{"formula": "orthorhombic intermetallic Ca3Pd2Ga9", "sg": "Immm, No. 71", "case": "face: (0 1 0)", "xc": "r2SCAN+rVV10", "(010) surface energy (lowest-energy termination) [J/m2]": 1.07, "Φ_(010) (most stable termination) [eV]": 2.88}
{"formula": "ZrSi2-type HfGe2", "case": "face: (0 1 0)", "xc": "r2SCAN", "(010) surface energy (lowest-energy termination) [J/m2]": 1.09, "Φ_(010) (most stable termination) [eV]": 5.16}
{"formula": "Zr4CuO2", "sg": "Cmcm", "case": "face: (0 1 0)", "xc": "r2SCAN", "(010) surface energy (lowest-energy termination) [J/m2]": 1.58, "Φ_(010) (most stable termination) [eV]": 3.39}
{"formula": "orthorhombic lanthanum nickel boride LaNi3B", "sg": "Imma, No. 74", "case": "face: (0 1 0)", "xc": "r2SCAN", "(010) surface energy (lowest-energy termination) [J/m2]": 0.80, "Φ_(010) (most stable termination) [eV]": 2.53}
{"formula": "Mn13Fe3", "sg": "Amm2", "case": "face: (0 1 0)", "xc": "r2SCAN", "(010) surface energy (lowest-energy termination) [J/m2]": 1.60, "Φ_(010) (most stable termination) [eV]": 4.47}